r²SCAN+U run on Cs2LaPuO6 (space group Fm-3m, No. 225) finished: NN Pu–O separation = 2.02 Å, NN La–O separation = 2.45 Å, NN Cs–O separation = 3.17 Å
r²SCAN+rVV10 run on CaSeO3 (space group P21/c) finished: NN Se–O separation = 1.68 Å, NN Ca–O separation = 2.30 Å
r²SCAN+rVV10 run on C5H5Cl2Ru (space group C2/c, No. 15) finished: NN C–H separation = 1.08 Å, NN Ru–C separation = 2.14 Å, NN Ru–Cl separation = 2.36 Å
r²SCAN run on Y8Si3SeS4 (space group R-3m, No. 166) finished: NN Y–S separation = 2.82 Å, NN Y–Si separation = 2.82 Å, NN Y–Se separation = 2.89 Å
r²SCAN run on Pb2CoPuO8 (space group P2/m, No. 10) finished: NN Co–O separation = 1.94 Å, NN Pu–O separation = 2.12 Å, NN Pb–O separation = 2.14 Å
r²SCAN run on Ba2Pt6ZnP (space group R-3m, No. 166) finished: NN Pt–P separation = 2.36 Å, NN Pt–Zn separation = 2.57 Å, NN Ba–Pt separation = 3.35 Å
r²SCAN+rVV10 run on BaBi2Sb (space group P4/mmm, No. 123) finished: NN Ba–Sb separation = 3.54 Å, closest Bi–Bi contact distance = 3.54 Å
r²SCAN run on YCuS2 (space group P-421m, No. 113) finished: NN Cu–S separation = 2.44 Å, NN Y–S separation = 2.66 Å
r²SCAN run on Ba4PdSn (space group C2/c) finished: NN Ba–Pd separation = 3.21 Å, NN Ba–Sn separation = 3.55 Å
r²SCAN+rVV10 run on C6H12Cl2HgN4O3 (space group P-1, No. 2) finished: NN N–H separation = 1.01 Å, NN C–H separation = 1.09 Å, NN C–O separation = 1.24 Å, NN C–N separation = 1.32 Å, NN H–Cl separation = 2.32 Å, NN Hg–Cl separation = 2.37 Å
r²SCAN run on Li8ScO6 (space group R-3, No. 148) finished: NN Li–O separation = 1.87 Å, NN Sc–O separation = 2.12 Å
r²SCAN run on Ba2Sr2Pt (space group P4/mmm, No. 123) finished: NN Sr–Pt separation = 3.07 Å, NN Ba–Pt separation = 3.15 Å, NN Ba–Sr separation = 4.40 Å
r²SCAN run on HgPdIr2O6 (space group Cmmm, No. 65) finished: NN Ir–O separation = 1.93 Å, NN Pd–O separation = 2.02 Å, NN Hg–O separation = 2.48 Å
r²SCAN+rVV10 run on RbLi2SbS4 (space group I-42m, No. 121) finished: NN Sb–S separation = 2.34 Å, NN Li–S separation = 2.57 Å, NN Rb–S separation = 3.21 Å
r²SCAN run on MgNiPdZn (space group I-4m2, No. 119) finished: NN Mg–Ni separation = 2.62 Å, NN Mg–Pd separation = 2.62 Å, NN Ni–Zn separation = 2.62 Å
r²SCAN run on Sr2MgPaS5 (space group Cmc21, No. 36) finished: NN Mg–S separation = 2.39 Å, NN Pa–S separation = 2.71 Å, NN Sr–S separation = 2.96 Å
r²SCAN run on Ag2Au3Zn2 (space group C2/m) finished: NN Ag–Zn separation = 2.76 Å, NN Au–Zn separation = 2.76 Å
r²SCAN+rVV10 run on La5Sn2NTe (space group P4/mmm, No. 123) finished: NN La–N separation = 2.44 Å, NN La–Te separation = 3.13 Å, NN La–Sn separation = 3.41 Å
r²SCAN+rVV10 run on Na2HoPuTe4 (space group P2/m, No. 10) finished: NN Ho–Te separation = 3.07 Å, NN Pu–Te separation = 3.13 Å, NN Na–Te separation = 3.19 Å
r²SCAN run on Y2Pt3AgGe4 (space group P-4m2, No. 115) finished: NN Pt–Ge separation = 2.42 Å, NN Ag–Ge separation = 2.57 Å, NN Y–Ge separation = 3.23 Å
r²SCAN run on Nb2RhIrSn2 (space group Pm, No. 6) finished: NN Rh–Sn separation = 2.66 Å, NN Nb–Ir separation = 2.67 Å, NN Nb–Rh separation = 2.67 Å, NN Ir–Sn separation = 2.68 Å
r²SCAN+rVV10 run on Cu(H2PO2)2 (space group Pbca) finished: NN H–P separation = 1.40 Å, NN P–O separation = 1.52 Å, NN Cu–O separation = 1.94 Å
r²SCAN run on Ba4In3Ga (space group Pmm2, No. 25) finished: NN In–Ga separation = 3.03 Å, closest In–In contact distance = 3.07 Å, NN Ba–Ga separation = 3.58 Å, NN Ba–In separation = 3.59 Å
r²SCAN run on MgCu2Ga (space group Fm-3m, No. 225) finished: NN Cu–Ga separation = 2.61 Å, NN Mg–Cu separation = 2.61 Å